## LaAuZn₂Si (Imm2)
r²SCAN+SOC results
average DOS within approximately ±0.2 eV of the Fermi level: 0.340 states/eV per atom

## Ti₄IrRh (101) (P4/mmm), t_film = 11.6 Å
LDA results
average DOS within approximately ±0.2 eV of the Fermi level: 0.831 states/eV per atom